* ordered MgSe0.5Te0.5 in R3m, #160, -1.2% (0001) biaxial strain: r2SCAN lowest optical phonon at the zone centre (negative if imaginary) 48.49 cm⁻¹
* CdCl2 (cadmium chloride) in P-3m1, #164: rev-vdW-DF2 lowest optical phonon at the zone centre (negative if imaginary) 128.5 cm⁻¹, mean lattice thermal conductivity at 300 K 2.132 W/(m K), lattice thermal conductivity across the c axis at 300 K 2.837 W/(m K), mean lattice thermal conductivity at 300 K with a single isotope of each element 2.145 W/(m K)
* BaCa2SeO6 in R-3, #148, +2% (0001) biaxial strain: PBE0 lowest optical phonon at the zone centre (negative if imaginary) 90.80 cm⁻¹
* InAl2NP2 in P3m1, at 4 GPa: PBEsol lowest optical phonon at the zone centre (negative if imaginary) 64.83 cm⁻¹
* Cs3TlF4 in R3m, #160, +2% (0001) biaxial strain: r2SCAN lowest optical phonon at the zone centre (negative if imaginary) 34.16 cm⁻¹
* Ti2TaSb in P4/mmm: MACE-MPA-0 (machine-learned potential) lowest optical phonon at the zone centre (negative if imaginary) 93.36 cm⁻¹
* ZrSi2C3 in Imm2, #44, uniaxially strained by -1.5% along [010]: r2SCAN lowest optical phonon at the zone centre (negative if imaginary) 174.0 cm⁻¹
* HfZrTiO6 in P3m1: r2SCAN+D3(BJ) lowest optical phonon at the zone centre (negative if imaginary) -233.6 cm⁻¹